Simulation summary

crystal & case & theory & remark & result \\
\hline
bare RuAl(110) & surface Ru atom (bonded to 6 Al and 4 Ru, and to Cl of the adsorbate; 0.2 Å above the adsorbate-free surface's top heavy atom; one of 4 alike) beside intact adsorbed MoCl5, coverage 1.00 per nm² & PBEsol ΔSCF on r2SCAN+rVV10 geometries & its lab check passed, but had no case like this; its calibration, in a metal, may not carry over; at best metastable, as a reacted form is lower & Ru 3d5/2 BE (vs. EF, one-point calibration to experiment) 278.99 eV \\
clean (0001) surface of ruthenium & surface Ru atom (bonded to 9 Ru, and to W of the adsorbate; 0.1 Å below the adsorbate-free surface's top heavy atom) beside intact adsorbed WF6, adsorbed at a surface density of 0.99 × 10¹⁴ per cm² & RPBE ΔSCF on r2SCAN+rVV10 geometries & its lab check passed, but had no case like this & Ru 3d5/2 BE (vs. EF, one-point calibration to experiment) 279.56 eV; Ru 3d5/2 chemical shift referenced to the substrate's own Ru 3d5/2 line -0.43 eV \\